Calculated properties

Crystal & Space group & Theory & Remark & top zone-centre optical mode [cm^-1] \\
\hline
ZnMg$_4$S$_5$ & R-3m, rhombohedral & GGA-PBEsol & without LO-TO splitting & 393 \\